Relaxed structures from a DFT study of an As vacancy near the interface of pseudomorphic Al0.25Ga0.75As on GaAs(001)

They can include metastable forms and reference structures, such as a clean host or a free molecule. Learned potentials proposed many of the starting structures, and made any amorphous part.

A periodic cell (Al12As95Ga84, net moment 1 μB), relaxed in HSE06:
191
Lattice="11.3359 0 0 0 11.3359 0 0 0 34.0223" pbc="T T T"
As 1.429 1.398 0.672
As 7.096 1.394 0.661
As 4.264 4.237 0.67
As 9.941 4.238 0.661
As 1.422 7.051 0.659
As 7.098 7.07 0.671
As 4.282 9.913 0.66
As 9.937 9.906 0.672
Ga 0.014 2.822 2.093
Ga 5.682 2.817 2.089
Ga 2.844 5.653 2.094
Ga 8.518 5.653 2.089
Ga 0.012 8.479 2.089
Ga 5.682 8.491 2.094
Ga 2.855 11.323 2.09
Ga 8.512 11.321 2.093
As 4.262 1.408 3.515
As 9.927 1.408 3.511
As 1.425 4.242 3.517
As 7.094 4.24 3.509
As 4.259 7.076 3.511
As 9.927 7.073 3.515
As 1.429 9.905 3.505
As 7.093 9.91 3.517
Ga 2.842 2.826 4.937
Ga 8.509 2.826 4.935
Ga 0.007 5.66 4.939
Ga 5.675 5.66 4.933
Ga 2.841 8.494 4.935
Ga 8.509 8.493 4.937
Ga 0.009 11.326 4.929
Ga 5.675 11.328 4.939
As 1.419 1.412 6.355
As 7.088 1.415 6.358
As 4.254 4.249 6.357
As 9.921 4.247 6.358
As 1.42 7.082 6.358
As 7.087 7.081 6.357
As 4.253 9.915 6.357
As 9.923 9.916 6.355
Ga 0.001 2.832 7.779
Ga 5.669 2.833 7.78
Ga 2.835 5.667 7.78
Ga 8.502 5.667 7.78
Ga 0.001 8.501 7.78
Ga 5.669 8.5 7.78
Ga 2.834 11.334 7.78
Ga 8.504 11.334 7.78
As 4.247 1.421 9.201
As 9.915 1.421 9.201
As 1.413 4.255 9.201
As 7.081 4.255 9.201
As 4.247 7.089 9.202
As 9.915 7.089 9.201
As 1.413 9.923 9.201
As 7.081 9.923 9.201
Ga 5.662 0.006 10.625
Ga 11.331 0.005 10.624
Ga 2.829 2.839 10.624
Ga 8.496 2.84 10.624
Ga 5.663 5.673 10.624
Ga 11.33 5.674 10.625
Ga 2.828 8.508 10.625
Ga 8.497 8.507 10.624
As 1.406 1.427 12.045
As 7.074 1.428 12.046
As 4.242 4.261 12.045
As 9.908 4.262 12.045
As 1.406 7.097 12.047
As 7.075 7.095 12.045
As 4.239 9.93 12.047
As 9.909 9.93 12.045
Ga 2.819 0.012 13.471
Ga 8.49 0.012 13.467
Ga 5.657 2.847 13.47
Ga 11.324 2.846 13.467
Ga 2.823 5.68 13.467
Ga 8.489 5.68 13.47
Ga 5.656 8.513 13.467
Ga 11.324 8.517 13.472
As 4.233 1.436 14.889
As 9.902 1.435 14.887
As 1.402 4.267 14.886
As 7.068 4.268 14.894
As 4.236 7.101 14.889
As 9.901 7.104 14.889
As 1.397 9.94 14.898
As 7.069 9.935 14.886
Ga 5.649 0.016 16.306
Ga 11.311 0.026 16.321
Ga 2.815 2.854 16.314
Ga 8.486 2.851 16.314
Ga 5.649 5.688 16.317
Ga 11.321 5.688 16.306
Ga 2.818 8.519 16.313
Ga 8.483 8.522 16.314
As 7.06 1.434 17.728
As 1.391 1.451 17.74
As 4.225 4.277 17.737
As 9.902 4.277 17.728
As 1.395 7.105 17.73
As 7.06 7.112 17.738
As 4.232 9.941 17.73
As 9.887 9.945 17.739
Ga 2.805 0.018 19.147
Ga 5.643 2.851 19.146
Ga 8.486 5.694 19.147
Ga 11.318 8.532 19.147
Ga 8.459 0.02 19.168
Ga 11.317 2.881 19.169
Ga 2.806 5.694 19.165
Ga 5.643 8.53 19.166
As 4.22 1.435 20.566
As 9.897 1.441 20.562
As 1.387 4.307 20.616
As 7.059 4.278 20.557
As 4.211 7.126 20.589
As 9.903 7.117 20.567
As 1.399 9.938 20.574
As 7.035 9.949 20.613
Al 5.574 0.013 22.034
Al 11.312 0.024 21.977
Ga 2.812 2.845 21.995
Ga 8.478 2.86 21.969
Al 5.641 5.696 21.967
Al 11.326 5.769 22.04
Ga 2.799 8.534 22.04
Ga 8.495 8.526 21.997
As 1.394 1.412 23.407
As 7.043 1.442 23.371
As 4.226 4.288 23.389
As 9.897 4.293 23.372
As 7.052 7.109 23.388
As 9.925 9.944 23.409
As 1.344 7.232 23.529
As 4.115 9.987 23.517
Ga 8.483 0.035 24.759
Ga 5.643 2.853 24.793
Ga 11.303 2.852 24.762
Ga 2.767 5.684 24.786
Ga 8.488 5.696 24.794
Ga 5.657 8.567 24.786
Ga 0.027 8.78 25.091
Ga 2.583 11.312 25.068
As 9.985 1.349 26.173
As 4.249 1.42 26.21
As 1.418 4.222 26.211
As 7.119 4.22 26.202
As 4.283 7.053 26.17
As 9.919 7.092 26.21
As 7.116 9.918 26.21
Al 0.279 11.037 27.118
Al 5.697 0.012 27.576
Ga 2.844 2.802 27.64
Ga 8.56 2.776 27.607
Al 5.707 5.627 27.625
Al 11.324 5.641 27.576
Ga 8.53 8.487 27.642
Ga 3.072 8.27 27.845
As 1.386 1.256 28.865
As 10.07 9.946 28.873
As 7.112 1.391 29.022
As 4.271 4.233 29.035
As 9.945 4.223 29.021
As 1.389 7.04 29.046
As 7.1 7.061 29.036
As 4.3 9.949 29.049
Ga 2.804 0.005 30.422
Ga 0.027 2.726 30.351
Ga 5.695 2.812 30.445
Ga 8.524 5.638 30.445
Ga 11.329 8.529 30.423
Ga 8.604 11.307 30.356
Ga 2.864 5.626 30.469
Ga 5.709 8.469 30.471
As 4.261 1.391 31.844
As 9.948 1.386 31.844
As 1.418 4.178 31.817
As 9.943 7.072 31.845
As 7.155 9.916 31.82
As 7.103 4.231 31.867
As 4.263 7.071 31.876
As 1.433 9.902 31.862
Al 0.021 5.631 33.24
Al 5.702 11.314 33.241
Ga 2.853 2.81 33.273
Ga 8.527 2.808 33.27
Al 5.686 5.648 33.281
Ga 2.845 8.489 33.292
Ga 8.525 8.482 33.275
Al 0.018 11.317 33.274

A periodic cell (Al24As191Ga168, charge +3), relaxed in HSE06:
383
Lattice="11.3359 11.3359 0 -11.3359 11.3359 0 0 0 34.0223" pbc="T T T"
As 1.412 1.413 0.706
As -1.418 4.252 0.704
As 4.252 4.252 0.707
As -4.255 7.08 0.705
As 1.413 7.079 0.713
As 7.084 7.084 0.707
As -7.085 9.92 0.705
As -1.42 9.92 0.712
As 4.257 9.923 0.713
As 9.923 9.924 0.706
As -4.254 12.751 0.707
As 1.416 12.756 0.712
As 7.084 12.754 0.704
As -1.415 15.59 0.707
As 4.256 15.591 0.705
As 1.416 18.421 0.705
Ga -0.001 2.834 2.13
Ga -2.835 5.667 2.131
Ga 2.835 5.664 2.137
Ga -5.669 8.503 2.13
Ga -0.001 8.503 2.137
Ga 5.672 8.501 2.137
Ga -8.503 11.335 2.131
Ga -2.838 11.338 2.136
Ga 2.833 11.337 2.137
Ga 8.502 11.337 2.13
Ga -5.668 14.17 2.133
Ga -0.002 14.174 2.136
Ga 5.668 14.171 2.131
Ga -2.834 17.004 2.133
Ga 2.833 17.005 2.13
Ga 0.001 19.839 2.131
As -1.417 1.417 3.539
As -4.252 4.252 3.54
As 1.414 4.25 3.541
As -7.084 7.084 3.539
As -1.418 7.083 3.541
As 4.252 7.084 3.541
As -9.92 9.92 3.54
As -4.254 9.919 3.541
As 1.416 9.92 3.543
As 7.086 9.922 3.541
As -7.085 12.752 3.539
As -1.417 12.753 3.541
As 4.252 12.754 3.541
As -4.252 15.588 3.541
As 1.417 15.59 3.541
As -1.416 18.421 3.539
Ga -0.001 0.001 4.959
Ga -2.834 2.834 4.958
Ga 2.833 2.833 4.959
Ga -5.668 5.668 4.96
Ga -0.001 5.668 4.961
Ga 5.668 5.668 4.962
Ga -8.502 8.502 4.958
Ga -2.835 8.502 4.959
Ga 2.834 8.502 4.961
Ga 8.503 8.502 4.959
Ga -5.67 11.336 4.961
Ga -0.001 11.337 4.962
Ga 5.668 11.337 4.961
Ga -2.835 14.171 4.96
Ga 2.834 14.171 4.96
Ga 0 17.006 4.961
As 1.416 1.417 6.37
As -1.418 4.251 6.371
As 4.25 4.251 6.37
As -4.251 7.085 6.371
As 1.417 7.085 6.371
As 7.085 7.086 6.37
As -7.086 9.919 6.37
As -1.418 9.919 6.371
As 4.251 9.919 6.371
As 9.919 9.919 6.37
As -4.252 12.753 6.37
As 1.417 12.754 6.371
As 7.085 12.754 6.371
As -1.417 15.588 6.37
As 4.251 15.587 6.371
As 1.417 18.422 6.37
Ga 0 2.834 7.787
Ga -2.835 5.668 7.787
Ga 2.834 5.668 7.787
Ga -5.669 8.502 7.787
Ga 0 8.502 7.787
Ga 5.668 8.502 7.787
Ga -8.503 11.336 7.787
Ga -2.835 11.336 7.787
Ga 2.834 11.337 7.787
Ga 8.502 11.336 7.787
Ga -5.669 14.17 7.787
Ga 0 14.171 7.787
Ga 5.668 14.171 7.787
Ga -2.834 17.005 7.787
Ga 2.834 17.005 7.787
Ga 0 19.839 7.787
As -1.417 1.417 9.201
As -4.251 4.251 9.201
As 1.417 4.251 9.201
As -7.086 7.085 9.201
As -1.418 7.085 9.201
As 4.251 7.085 9.2
As -9.919 9.919 9.201
As -4.252 9.919 9.201
As 1.417 9.919 9.201
As 7.085 9.919 9.201
As -7.086 12.753 9.2
As -1.418 12.754 9.2
As 4.251 12.754 9.201
As -4.251 15.587 9.2
As 1.416 15.588 9.201
As -1.417 18.421 9.2
Ga 0 0 10.615
Ga -2.834 2.834 10.614
Ga 2.834 2.834 10.614
Ga -5.669 5.669 10.614
Ga 0 5.668 10.614
Ga 5.668 5.668 10.614
Ga -8.503 8.503 10.615
Ga -2.835 8.502 10.614
Ga 2.834 8.502 10.614
Ga 8.502 8.502 10.614
Ga -5.669 11.336 10.614
Ga -0.001 11.337 10.614
Ga 5.668 11.336 10.614
Ga -2.835 14.17 10.614
Ga 2.834 14.171 10.614
Ga -0.001 17.005 10.614
As 1.417 1.417 12.031
As -1.417 4.251 12.031
As 4.251 4.251 12.031
As -4.252 7.086 12.031
As 1.417 7.085 12.03
As 7.085 7.085 12.031
As -7.086 9.92 12.031
As -1.418 9.92 12.03
As 4.251 9.919 12.03
As 9.919 9.919 12.031
As -4.252 12.754 12.031
As 1.416 12.754 12.031
As 7.085 12.753 12.031
As -1.418 15.588 12.031
As 4.25 15.588 12.031
As 1.416 18.422 12.031
Ga 0 2.833 13.442
Ga -2.835 5.668 13.441
Ga 2.834 5.668 13.441
Ga -5.67 8.502 13.442
Ga -0.001 8.502 13.44
Ga 5.668 8.502 13.441
Ga -8.502 11.337 13.443
Ga -2.835 11.337 13.441
Ga 2.834 11.337 13.44
Ga 8.503 11.336 13.442
Ga -5.668 14.17 13.442
Ga -0.001 14.171 13.441
Ga 5.668 14.171 13.441
Ga -2.834 17.004 13.442
Ga 2.833 17.005 13.442
Ga -0.001 19.838 13.443
As -1.417 1.417 14.862
As 1.418 4.25 14.861
As -4.251 4.251 14.861
As -7.086 7.086 14.862
As -1.418 7.085 14.86
As 4.252 7.084 14.861
As -9.919 9.919 14.861
As -4.253 9.921 14.861
As 1.417 9.919 14.859
As 7.086 9.918 14.861
As -7.085 12.754 14.863
As -1.419 12.755 14.861
As 4.251 12.754 14.861
As -4.251 15.587 14.862
As 1.415 15.589 14.861
As -1.418 18.421 14.863
Ga 0.001 -0.001 16.27
Ga -2.834 2.834 16.269
Ga 2.834 2.834 16.273
Ga -5.668 5.668 16.267
Ga -0.002 5.665 16.265
Ga 5.668 5.668 16.27
Ga -8.503 8.503 16.271
Ga -2.838 8.501 16.266
Ga 2.834 8.502 16.266
Ga 8.502 8.502 16.273
Ga -5.668 11.337 16.272
Ga 0 11.336 16.264
Ga 5.671 11.338 16.265
Ga -2.835 14.171 16.272
Ga 2.835 14.174 16.266
Ga -0.001 17.004 16.272
As -1.416 4.25 17.691
As -4.253 7.085 17.692
As 1.418 7.08 17.687
As -7.087 9.922 17.693
As -1.421 9.922 17.687
As 4.255 9.918 17.687
As -9.918 12.75 17.692
As -4.253 12.756 17.695
As 1.414 12.757 17.687
As 7.085 12.752 17.691
As -7.081 15.587 17.694
As -1.42 15.589 17.695
As 4.251 15.589 17.692
As -4.251 18.417 17.694
As 1.413 18.423 17.693
As -1.414 21.254 17.692
Ga -0.004 2.827 19.096
Ga -2.839 5.662 19.093
Ga 2.833 5.665 19.096
Ga -5.676 8.497 19.095
Ga -0.012 8.491 19.079
Ga 5.671 8.504 19.096
Ga -8.504 11.336 19.105
Ga -2.835 11.337 19.097
Ga 2.845 11.348 19.079
Ga 8.509 11.34 19.096
Ga -5.669 14.17 19.108
Ga -0.001 14.171 19.097
Ga 5.674 14.175 19.093
Ga -2.834 17.005 19.108
Ga 2.839 17.012 19.095
Ga 0 19.839 19.105
As -1.413 1.412 20.53
As 1.423 4.24 20.521
As -4.253 4.253 20.529
As -7.086 7.086 20.531
As -1.415 7.08 20.525
As 4.258 7.078 20.527
As -9.922 9.921 20.529
As -4.267 9.931 20.519
As 1.412 9.924 20.494
As 7.095 9.912 20.521
As -7.083 12.751 20.532
As -1.419 12.756 20.532
As 4.256 12.752 20.525
As -4.255 15.591 20.537
As 1.405 15.603 20.519
As -1.415 18.419 20.532
Ga -2.833 2.832 21.927
Al -0.012 5.635 21.911
Al -5.669 5.669 21.931
Al 5.668 5.668 21.949
Ga -8.506 8.506 21.937
Ga -2.874 8.483 21.9
Ga 2.822 8.514 21.88
Al -11.333 11.334 21.94
Al -5.679 11.334 21.945
Al 0.01 11.326 21.897
Al 5.701 11.348 21.911
Ga -8.506 14.159 21.943
Ga -2.837 14.173 21.944
Ga 2.853 14.21 21.9
Al 0.002 17.015 21.945
Ga -2.823 19.842 21.942
As 1.458 7.053 23.339
As 4.283 9.878 23.339
As -1.453 9.964 23.339
As 1.372 12.789 23.339
As -1.414 4.245 23.364
As -4.262 7.084 23.367
As -7.092 9.923 23.364
As -9.92 12.744 23.365
As 7.091 12.75 23.364
As -4.26 12.756 23.363
As -7.082 15.584 23.364
As -1.42 15.597 23.363
As 4.252 15.598 23.366
As -4.247 18.418 23.364
As 1.413 18.428 23.364
As -1.408 21.256 23.365
Ga -0.322 8.187 24.469
Ga 3.148 11.658 24.469
Ga -0.007 2.812 24.775
Ga -2.866 5.634 24.762
Ga 2.82 5.605 24.804
Ga -5.694 8.496 24.774
Ga 5.731 8.516 24.804
Ga -8.508 11.331 24.789
Ga -2.897 11.327 24.802
Ga 8.524 11.343 24.775
Ga -5.679 14.161 24.793
Ga 0.009 14.233 24.802
Ga 5.702 14.202 24.762
Ga -2.825 17.015 24.793
Ga 2.84 17.03 24.774
Ga 0.005 19.844 24.789
As -1.411 1.411 26.215
As 1.412 4.215 26.216
As -4.252 4.252 26.231
As -7.089 7.089 26.216
As 4.279 7.056 26.173
As -9.922 9.922 26.214
As -4.293 9.92 26.213
As 7.12 9.925 26.217
As -7.089 12.747 26.212
As -1.443 12.779 26.169
As -4.254 15.589 26.197
As 1.414 15.63 26.213
As -1.411 18.425 26.212
As -1.45 7.057 26.253
As 4.279 12.786 26.253
Ga -2.824 2.824 27.633
Al 0.011 5.62 27.62
Al -5.678 5.678 27.63
Ga -8.508 8.509 27.635
Ga -2.897 8.514 27.623
Al -11.331 11.332 27.633
Al -5.69 11.343 27.647
Al 5.715 11.325 27.62
Ga -8.497 14.147 27.648
Ga 2.822 14.233 27.623
Al -0.007 17.026 27.647
Ga -2.811 19.833 27.648
Ga -2.864 14.2 27.656
Al -5.642 16.977 27.652
Ga 3.148 8.187 27.959
Al -0.331 11.667 27.967
As -1.417 4.251 29.053
As -4.261 7.08 29.056
As 1.372 7.053 29.087
As -7.091 9.921 29.054
As -1.445 9.874 29.08
As 4.282 9.963 29.087
As -9.923 12.744 29.055
As -4.26 12.751 29.053
As 1.462 12.781 29.08
As 7.084 12.753 29.053
As -7.082 15.582 29.051
As -1.415 15.596 29.053
As 4.256 15.597 29.056
As -4.246 18.418 29.051
As 1.415 18.427 29.054
As -1.408 21.259 29.055
Ga 0.001 2.825 30.477
Ga 2.853 5.626 30.52
Ga -2.836 5.665 30.476
Ga -5.681 8.505 30.478
Ga 0.008 8.512 30.542
Ga 5.71 8.483 30.519
Ga -8.506 11.333 30.485
Ga 2.823 11.327 30.541
Ga 8.511 11.335 30.477
Ga -2.871 11.351 30.516
Ga -5.669 14.169 30.494
Ga -0.015 14.206 30.516
Ga 5.67 14.172 30.476
Ga -2.833 17.005 30.494
Ga 2.831 17.017 30.478
Ga 0.003 19.842 30.485
As -1.417 1.417 31.893
As 1.405 4.238 31.907
As -4.253 4.253 31.891
As -7.084 7.084 31.895
As -1.423 7.077 31.901
As 4.253 7.082 31.902
As -9.921 9.921 31.898
As -4.266 9.91 31.906
As 1.415 9.92 31.935
As 7.097 9.931 31.907
As -7.086 12.749 31.895
As -1.418 12.753 31.901
As 4.259 12.759 31.901
As -4.253 15.589 31.898
As 1.426 15.602 31.906
As -1.413 18.422 31.895
Al -0.001 0.001 33.316
Ga -2.834 2.834 33.316
Al -5.669 5.669 33.314
Al 0 5.667 33.325
Ga -8.504 8.504 33.32
Ga -2.837 8.502 33.33
Ga 2.845 8.491 33.348
Al -5.675 11.341 33.324
Al -0.012 11.347 33.341
Al 5.669 11.336 33.325
Ga -8.498 14.162 33.328
Ga -2.84 14.176 33.33
Ga 2.833 14.173 33.33
Al -5.663 16.999 33.327
Al -0.005 17.011 33.324
Ga -2.826 19.834 33.328

A periodic cell (Al24As191Ga168, charge +2, net moment 1 μB), relaxed in HSE06:
383
Lattice="11.3359 11.3359 0 -11.3359 11.3359 0 0 0 34.0223" pbc="T T T"
As 1.415 1.415 0.697
As -1.416 4.252 0.698
As 4.253 4.252 0.699
As -4.254 7.082 0.699
As 1.415 7.081 0.703
As 7.084 7.083 0.699
As -7.08 9.92 0.694
As -1.417 9.919 0.702
As 4.255 9.921 0.703
As 9.921 9.921 0.697
As -4.251 12.749 0.697
As 1.416 12.753 0.702
As 7.084 12.752 0.698
As -1.413 15.587 0.697
As 4.254 15.59 0.699
As 1.416 18.416 0.694
Ga 0.001 2.834 2.121
Ga -2.834 5.668 2.122
Ga 2.836 5.666 2.125
Ga -5.668 8.503 2.122
Ga 0 8.502 2.126
Ga 5.67 8.5 2.125
Ga -8.499 11.335 2.119
Ga -2.835 11.337 2.125
Ga 2.834 11.336 2.126
Ga 8.502 11.335 2.121
Ga -5.666 14.169 2.122
Ga -0.001 14.171 2.125
Ga 5.668 14.17 2.122
Ga -2.833 17.002 2.122
Ga 2.833 17.004 2.122
Ga 0.001 19.835 2.119
As -1.416 1.416 3.533
As -4.252 4.252 3.534
As 1.416 4.251 3.535
As -7.085 7.085 3.533
As -1.417 7.084 3.536
As 4.252 7.084 3.536
As -9.919 9.919 3.53
As -4.252 9.919 3.535
As 1.416 9.92 3.537
As 7.085 9.92 3.535
As -7.084 12.752 3.533
As -1.416 12.752 3.536
As 4.252 12.753 3.536
As -4.251 15.587 3.534
As 1.417 15.588 3.535
As -1.416 18.42 3.533
Ga 0.001 -0.001 4.951
Ga -2.834 2.834 4.952
Ga 2.834 2.833 4.952
Ga -5.668 5.668 4.953
Ga 0 5.668 4.955
Ga 5.669 5.667 4.955
Ga -8.502 8.502 4.951
Ga -2.835 8.502 4.954
Ga 2.834 8.502 4.954
Ga 8.503 8.502 4.952
Ga -5.669 11.336 4.954
Ga -0.001 11.337 4.956
Ga 5.668 11.336 4.955
Ga -2.834 14.17 4.954
Ga 2.834 14.171 4.954
Ga 0 17.004 4.954
As 1.417 1.417 6.366
As -1.418 4.251 6.367
As 4.25 4.25 6.367
As -4.252 7.085 6.367
As 1.417 7.085 6.368
As 7.085 7.085 6.367
As -7.086 9.919 6.367
As -1.418 9.919 6.368
As 4.251 9.919 6.368
As 9.919 9.919 6.366
As -4.252 12.753 6.367
As 1.417 12.754 6.368
As 7.085 12.754 6.367
As -1.417 15.587 6.367
As 4.251 15.588 6.367
As 1.417 18.422 6.367
Ga 0 2.833 7.784
Ga -2.835 5.668 7.784
Ga 2.834 5.668 7.785
Ga -5.669 8.502 7.784
Ga -0.001 8.502 7.785
Ga 5.668 8.502 7.785
Ga -8.503 11.336 7.784
Ga -2.835 11.336 7.785
Ga 2.834 11.337 7.785
Ga 8.502 11.336 7.784
Ga -5.669 14.17 7.785
Ga -0.001 14.171 7.785
Ga 5.668 14.171 7.784
Ga -2.834 17.004 7.785
Ga 2.833 17.005 7.784
Ga 0 19.839 7.784
As -1.417 1.417 9.2
As -4.252 4.252 9.2
As 1.416 4.251 9.2
As -7.086 7.086 9.2
As -1.418 7.085 9.2
As 4.251 7.085 9.2
As -9.92 9.92 9.2
As -4.253 9.92 9.2
As 1.416 9.92 9.2
As 7.085 9.92 9.2
As -7.086 12.753 9.2
As -1.418 12.754 9.2
As 4.251 12.754 9.2
As -4.252 15.588 9.2
As 1.416 15.588 9.2
As -1.417 18.422 9.2
Ga 0 0 10.616
Ga -2.834 2.834 10.615
Ga 2.833 2.834 10.616
Ga -5.669 5.669 10.615
Ga -0.001 5.668 10.615
Ga 5.667 5.668 10.615
Ga -8.503 8.503 10.616
Ga -2.835 8.502 10.615
Ga 2.834 8.502 10.615
Ga 8.502 8.503 10.616
Ga -5.67 11.337 10.616
Ga -0.001 11.337 10.615
Ga 5.668 11.337 10.615
Ga -2.835 14.171 10.616
Ga 2.833 14.171 10.615
Ga -0.001 17.005 10.616
As 1.416 1.417 12.034
As -1.418 4.251 12.033
As 4.25 4.252 12.033
As -4.253 7.086 12.033
As 1.416 7.085 12.032
As 7.084 7.086 12.033
As -7.087 9.92 12.034
As -1.419 9.92 12.032
As 4.251 9.92 12.032
As 9.919 9.92 12.034
As -4.253 12.754 12.033
As 1.416 12.754 12.032
As 7.084 12.754 12.033
As -1.418 15.589 12.033
As 4.25 15.589 12.033
As 1.415 18.423 12.034
Ga -0.001 2.834 13.447
Ga -2.836 5.668 13.445
Ga 2.833 5.668 13.446
Ga -5.67 8.503 13.447
Ga -0.002 8.502 13.444
Ga 5.667 8.503 13.446
Ga -8.504 11.337 13.449
Ga -2.836 11.337 13.446
Ga 2.833 11.338 13.444
Ga 8.502 11.337 13.447
Ga -5.669 14.171 13.447
Ga -0.001 14.172 13.446
Ga 5.667 14.171 13.445
Ga -2.835 17.005 13.447
Ga 2.833 17.006 13.447
Ga -0.001 19.839 13.449
As -1.418 1.418 14.867
As -4.252 4.252 14.866
As 1.417 4.251 14.865
As -7.087 7.087 14.868
As -1.419 7.086 14.865
As 4.25 7.086 14.865
As -9.921 9.921 14.87
As -4.253 9.921 14.865
As 1.416 9.92 14.863
As 7.085 9.919 14.865
As -7.086 12.755 14.868
As -1.42 12.756 14.865
As 4.25 12.755 14.865
As -4.253 15.588 14.867
As 1.415 15.589 14.865
As -1.419 18.422 14.868
Ga -0.002 0.002 16.282
Ga -2.835 2.835 16.278
Ga 2.832 2.835 16.281
Ga -5.669 5.669 16.277
Ga -0.002 5.667 16.273
Ga 5.666 5.67 16.278
Ga -8.503 8.503 16.281
Ga -2.838 8.502 16.275
Ga 2.833 8.503 16.274
Ga 8.5 8.504 16.281
Ga -5.669 11.337 16.279
Ga -0.001 11.337 16.272
Ga 5.669 11.338 16.273
Ga -2.836 14.172 16.279
Ga 2.834 14.174 16.275
Ga -0.002 17.005 16.279
As 1.416 1.419 17.703
As -1.416 4.253 17.699
As 4.251 4.253 17.701
As -4.253 7.086 17.699
As 1.416 7.083 17.694
As 7.083 7.085 17.701
As -7.086 9.923 17.701
As -1.421 9.923 17.694
As 4.253 9.92 17.694
As 9.917 9.92 17.703
As -4.254 12.756 17.701
As 1.413 12.757 17.694
As 7.083 12.752 17.699
As -1.42 15.59 17.701
As 4.249 15.589 17.699
As 1.413 18.422 17.701
Ga -0.004 2.835 19.112
Ga -2.838 5.665 19.106
Ga 2.83 5.668 19.108
Ga -5.673 8.501 19.109
Ga -0.009 8.497 19.094
Ga 5.668 8.506 19.108
Ga -8.504 11.337 19.114
Ga -2.836 11.338 19.108
Ga 2.839 11.345 19.094
Ga 8.501 11.339 19.112
Ga -5.67 14.172 19.115
Ga -0.002 14.172 19.108
Ga 5.67 14.174 19.106
Ga -2.836 17.006 19.115
Ga 2.835 17.009 19.109
Ga -0.002 19.84 19.114
As -1.415 1.415 20.538
As -4.254 4.254 20.536
As 1.418 4.253 20.539
As -7.086 7.086 20.538
As -1.415 7.084 20.534
As 4.253 7.083 20.536
As -9.922 9.921 20.536
As -4.26 9.929 20.533
As 1.412 9.924 20.511
As 7.082 9.918 20.539
As -7.084 12.753 20.539
As -1.421 12.757 20.538
As 4.252 12.751 20.534
As -4.256 15.592 20.541
As 1.406 15.596 20.533
As -1.418 18.421 20.539
Al 0.001 -0.001 21.948
Ga -2.834 2.834 21.94
Al -5.67 5.67 21.942
Al -0.012 5.657 21.94
Ga -8.505 8.505 21.948
Ga -2.858 8.488 21.926
Ga 2.823 8.513 21.909
Al 0.005 11.331 21.916
Al 5.678 11.348 21.94
Ga 2.848 14.195 21.926
Ga 2.83 2.829 21.952
Al 5.666 5.67 21.954
Ga 8.507 8.506 21.952
Al -5.676 11.337 21.954
Ga -2.839 14.175 21.953
Al -0.001 17.012 21.954
As -1.414 4.249 23.371
As 4.253 4.252 23.37
As -4.26 7.086 23.372
As 1.447 7.079 23.367
As 7.084 7.083 23.37
As -7.088 9.923 23.37
As 4.257 9.889 23.368
As -1.443 9.962 23.355
As -9.92 12.747 23.369
As -4.26 12.758 23.369
As 1.373 12.78 23.355
As 7.087 12.75 23.371
As -1.422 15.596 23.369
As 4.251 15.596 23.372
As 1.413 18.424 23.37
As -1.411 21.256 23.369
Ga -0.219 8.31 24.6
Ga 3.024 11.556 24.6
Ga -0.004 2.818 24.784
Ga -2.855 5.648 24.771
Ga 2.824 5.627 24.803
Ga -5.683 8.502 24.787
Ga 5.709 8.512 24.803
Ga -8.506 11.333 24.792
Ga -2.871 11.347 24.807
Ga 8.518 11.34 24.784
Ga -5.674 14.168 24.797
Ga -0.011 14.207 24.807
Ga 5.688 14.191 24.771
Ga -2.832 17.01 24.797
Ga 2.834 17.019 24.787
Ga 0.003 19.842 24.792
As -1.412 1.412 26.216
As 1.414 4.227 26.216
As -4.253 4.253 26.226
As -7.087 7.087 26.215
As 4.261 7.075 26.185
As -9.921 9.921 26.214
As -4.271 9.921 26.214
As 7.108 9.922 26.216
As -7.085 12.747 26.212
As -1.406 12.743 26.198
As -4.247 15.583 26.209
As 1.415 15.608 26.213
As -1.412 18.421 26.212
As -1.443 7.066 26.253
As 4.27 12.779 26.253
Ga -2.828 2.827 27.633
Al 0.007 5.633 27.624
Al -5.675 5.676 27.631
Ga -8.506 8.506 27.634
Ga -2.87 8.517 27.641
Al -11.332 11.332 27.632
Al -5.679 11.338 27.638
Al 5.703 11.329 27.624
Ga -8.497 14.152 27.642
Ga -2.833 14.169 27.648
Ga 2.819 14.207 27.641
Al -5.652 16.988 27.645
Al -0.002 17.015 27.638
Ga -2.816 19.834 27.642
Al -0.036 11.373 27.669
Ga 3.026 8.309 27.851
As -7.086 9.92 29.05
As -1.405 9.903 29.037
As -4.253 12.747 29.045
As 1.433 12.742 29.038
As -7.081 15.583 29.046
As -1.411 15.589 29.045
As -4.247 18.417 29.046
As 1.416 18.423 29.05
As -1.418 4.251 29.051
As -4.259 7.081 29.053
As 1.376 7.063 29.076
As 4.272 9.96 29.075
As -9.922 12.745 29.051
As 7.084 12.753 29.051
As 4.256 15.595 29.053
As -1.409 21.258 29.051
Ga 0.001 2.827 30.472
Ga 2.852 5.642 30.496
Ga -2.837 5.668 30.474
Ga -5.675 8.505 30.475
Ga -0.009 8.515 30.507
Ga 5.693 8.484 30.496
Ga -8.503 11.333 30.476
Ga -2.834 11.346 30.473
Ga 2.821 11.346 30.507
Ga 8.508 11.335 30.471
Ga -5.664 14.166 30.479
Ga -0.01 14.17 30.474
Ga 5.668 14.173 30.474
Ga -2.831 17 30.479
Ga 2.831 17.011 30.475
Ga 0.003 19.839 30.476
As -1.416 1.416 31.889
As 1.409 4.246 31.894
As -4.253 4.253 31.888
As -7.083 7.083 31.89
As -1.42 7.08 31.894
As 4.253 7.083 31.894
As -9.92 9.92 31.892
As -4.247 9.917 31.882
As 1.415 9.92 31.907
As 7.09 9.927 31.894
As -7.082 12.749 31.887
As -1.412 12.748 31.889
As 4.256 12.756 31.894
As -4.251 15.587 31.889
As 1.419 15.583 31.883
As -1.413 18.418 31.887
Al 0.001 -0.001 33.308
Ga -2.834 2.834 33.31
Al -5.669 5.669 33.309
Al 0.001 5.668 33.314
Ga -8.502 8.502 33.311
Ga -2.837 8.504 33.316
Ga 2.838 8.498 33.326
Al -5.663 11.336 33.306
Al -0.004 11.34 33.322
Al 5.668 11.335 33.314
Ga -8.497 14.165 33.313
Ga -2.834 14.17 33.313
Ga 2.832 14.173 33.316
Al -5.663 16.999 33.314
Al 0 17 33.306
Ga -2.829 19.833 33.313
